Simulation summary

amorphous SiO₂ with 4.1 OH/nm², reaction O-H* + SiH(NMe2)3 → O-SiH(NMe2)2* + HNMe2 (SiH(NMe2)3 = tris(dimethylamino)silane) at a full inhibitor layer of (dimethylamino)trimethylsilane (bound by SiMe3(NMe2) + H* → SiC3H9* + C2H7N; 2.8 per nm²), at a gas pressure of 10 Pa, in a 1.45 nm² simulation cell by transition-state theory on ωB97M-V//r2SCAN+rVV10 (remark: not checked against measurements; a higher saddle may lie on the way; an unconfirmed saddle; one patch of a glass that a learned potential made; the slab has a lower form; with estimated vibrations) → Arrhenius activation energy of the reaction from the adsorbed state at 250 °C 2.04 eV, decadic logarithm of the rate coefficient in s⁻¹ for reaction out of the adsorbed state at 250 °C -8.7, log10 of the reactive sticking coefficient at 250 °C -21.2
β-Si3N4(0001) with 6.0 OH and 6.0 NH per nm², reaction O-H* + MoCp2H2 → O-MoH(C5H5)2* + H2 (MoCp2H2 = bis(cyclopentadienyl)dihydridomolybdenum), 1.50 nm² cell, gas at 10 Pa by transition-state theory on ωB97M-V//r2SCAN+rVV10 (remark: r2SCAN+rVV10 missed its lab check on sticking probabilities; the slab has a lower form; with estimated vibrations) → Arrhenius activation energy of the reaction from the adsorbed state at 250 °C 1.82 eV, decadic logarithm of the rate coefficient in s⁻¹ for reaction out of the adsorbed state at 250 °C -4.2, log10(k_−1/s⁻¹) for the reverse step at 250 °C -2.2, log10 of the reactive sticking coefficient at 250 °C -13.5